DFT results

crystal  method  remark  result
N2H4* + F* → NH2NH* + HF* on Ru(0001)  harmonic transition-state theory on optB88-vdW//rev-vdW-DF2  the same calculation in rev-vdW-DF2 missed its lab check on barriers; a lower minimum lies just before the saddle  log₁₀(k_1/s⁻¹), forward step, per site with θ = 1 for each adsorbed reactant, T = 200 °C 9.4; log₁₀(k_1/s⁻¹), forward step, per site with θ = 1 for each adsorbed reactant, T = 300 °C 10.1; log₁₀(k_1/s⁻¹), forward step, per site with θ = 1 for each adsorbed reactant, T = 400 °C 10.6
reaction MoCp2Cl* → MoCpCl* + (Cp)* on Mo(110)  harmonic transition-state theory on RPBE//rev-vdW-DF2  further bonds break past the saddle  log10(k_f/s⁻¹) at 200 °C 12.5; log10(k_f/s⁻¹) at 300 °C 12.7; log10(k_f/s⁻¹) at 400 °C 12.8; log₁₀(k_−1/s⁻¹), reverse step, per site with θ = 1 for each reacting adsorbate, T = 300 °C 6.2